Simulation summary

Q: What does optB88-vdW//r2SCAN+rVV10 give for the reaction O-H* + Ru(EtCp)2 → O-Ru(EtCp)* + EtCpH (Ru(EtCp)2 = bis(ethylcyclopentadienyl)ruthenium) at a full inhibitor layer of (dimethylamino)dimethyl(3,3,3-trifluoropropyl)silane (bound by SiMe2(C2H4CF3)(NMe2) + H* → SiC5H10F3* + C2H7N; 0.7 per nm²) on methyl-terminated amorphous SiO₂ with residual OH (2.8 Si-CH₃ and 1.4 OH per nm²), a model of SiOCH (1.45 nm² cell) (remark: not checked against measurements; an unconfirmed saddle; includes a rearrangement of the surface; one patch of a glass that a learned potential made; the slab may have a lower form)?
A: The transition-state energy referenced to the reactants at infinite separation is 1.49 eV, the ΔE‡ (from the adsorbed state) is 2.49 eV and the shift of the transition-state energy by the inhibitor, inhibited less uninhibited surface, each at its best site is 0.68 eV.

Q: What does LAK on r2SCAN geometries give for a Ga atom (neighbours O at 1.82, 1.83 and 1.91 Å; nearest metal Zn at 2.96 Å; 1.91 Å from the defect) with the most spin in its sphere at an O vacancy (charge +1; the missing O was bonded to 1 In, 2 Ga and 1 Zn; nearest metals Ga at 1.9 Å, Ga at 2.1 Å, In at 2.3 Å, Zn at 2.5 Å and Ga at 2.9 Å) in low-density amorphous structure of InGaZnO₄ at 4.75 grams per cubic centimetre (remark: a learned potential made the glass; this form is never the stable one in HSE06)?
A: The l = 0 component of the spin population in the atom's PAW augmentation sphere is 0.122 electrons, the p-orbital spin population in the atom's PAW sphere is 0.099 electrons and the l = 2 spin population in the atom's PAW augmentation sphere is 0.002 electrons.